DFT results

With r2SCAN+rVV10, we obtain for Ca5P8 (space group C2/m) a static dielectric constant of 15.3.